compound	space group	case	method	result	lab value
rhombohedral KO3I	R3m	-	PBEsol	formation energy -1.10 eV/atom	KO3I (P1): formation enthalpy = -1.054 eV/atom (298 K)
TiSn2TaS8	-	neutral S vacancy (next to 2 Sn and 1 Ti) in a sheet, 36-atom cell	TASK	density of states within about 0.4 eV of the Fermi level 0.116 states/eV per atom	-
NaCdAs	Pnma	-	PBEsol	formation energy -0.37 eV/atom	-
AuPd	-	(100)-cut slab, t_film ≈ 9 Å, surface ∥ parent {0001}_hex, Ag replacing the outermost Au	r2SCAN	density of states within about 0.2 eV of the Fermi level 0.599 states/eV per atom	-